Computed values

A S-for-O substitution (S_O) in ZnO (charge 0, C3v symmetry) was studied in RPBE at r²SCAN's lattice, where its ⟨d(S–Zn)⟩ over 4 Zn neighbors of the defect S equals 2.236 Å.